Computed values

We ran r2SCAN+D3(BJ)-ATM on a neutral vacant Sn site (8-fold site) in CsRb₃Cd₂Sn₂ (Pm, #6) (32-atom cell, from the pure elements) (remark: doubtful) and found that its E_form is 1.93 eV. We ran PBEsol on neutral antisite Al on the Ni sublattice in Nb₂NiAl₃ (P6₃/mmc, #194) (36-atom cell, from the pure elements) and found that its E_form is 1.04 eV. We ran HSE06 on neutral antisite W on the Nb sublattice (site 2 of 4) in Nb₄W₃ (P1, #1) (35-atom cell, W-rich) (remark: doubtful: it includes the strain energy of another functional's geometry) and found that its E_form is -0.10 eV. We ran PBEsol on a neutral vacant Ru site in RuRh₅Pd₂ (I4/mmm, #139) (32-atom cell, from the pure elements) and found that its E_form is 2.00 eV. When neutral antisite Ga on the La sublattice in La₂Au₄Ga₃Sb (P-4m2, #115) (30-atom cell, from the pure elements) is calculated with vdW-DF2 (remark: doubtful: it includes the strain energy of another functional's geometry), the E_form is 3.09 eV. When a neutral F vacancy (6-fold site) in Cs2KZrOF5 (I4mm) (30-atom cell, from the pure elements) is calculated with SevenNet-l3i5 (machine-learned potential), the E_form is 4.89 eV. When a neutral vacant Al site in MnAlB (C2/m, #12) (36-atom cell, from the pure elements) is calculated with SOGGA (remark: doubtful: it includes the strain energy of another functional's geometry), the E_form is 2.37 eV. When neutral antisite Cu on the Ge sublattice (4-fold site) in Ca₂Pt₄CuGe₃ (P-4m2, #115) (30-atom cell, from the pure elements) is calculated with PBEsol, the E_form is 1.00 eV.